{"formula": "tetragonal ordered In0.5Al0.5Sb", "sg": "P-4m2", "case": "ε_[001] = +1.6%, uniaxial", "xc": "PBE+D4", "remark": "without LO-TO splitting", "highest phonon wavenumber at q = 0 (without LO–TO splitting) [cm-1]": 312}
{"formula": "tetragonal Co2NiRu", "sg": "P4/mmm", "xc": "LAK", "density of states N(E) averaged over approximately E_F ± 0.2 eV [states/eV per atom]": 0.765, "mean magnitude of the group velocity on the Fermi surface [10⁵ m/s]": 3.879, "spin polarization ratio near the Fermi energy [%]": -45.93, "largest atomic spin magnetic moment [μB]": 2.026}
{"formula": "tetragonal Al5CuMoW", "sg": "P4/mmm", "xc": "EAM (force field)", "B_0 [GPa]": 97}
{"formula": "WMoS2Se2", "sg": "Cm", "case": "+1.5% biaxial strain in the (100) plane, other dimensions held", "xc": "GFN1-xTB (tight binding)", "remark": "doubtful: it relaxed to a cell whose proportions differ from the given one's by over 8%", "m_h* (harmonic average over directions) [m0]": 0.874, "ΔE vs. the undeformed cell [meV atom⁻¹]": 4.985, "average in-plane stress (σ_xx + σ_yy)/2 (tensile > 0) [GPa]": 2.845}
{"formula": "monoclinic ordered In0.5Ga0.5N", "sg": "Cm", "case": "ε_[001] = +3%, uniaxial", "xc": "PET-OMat-S (machine-learned potential)", "V/N [A^3/atom]": 14}
{"formula": "monoclinic AlGa5N6", "sg": "Cm", "xc": "GFN1-xTB (tight binding)", "V/N [A^3/atom]": 13}
{"formula": "tetragonal InN5Sc2Y2", "sg": "I4mm", "case": "(001)-plane biaxial strain: -2%", "xc": "DFT (PBEsol)", "ΔE vs. the undeformed cell [meV atom⁻¹]": 11.25, "average in-plane stress (σ_xx + σ_yy)/2 (tensile > 0) [GPa]": -6.983}
{"formula": "rhombohedral AlCoCu2", "sg": "R-3m", "xc": "PET-OMat-S (machine-learned potential)", "V/N [A^3/atom]": 12}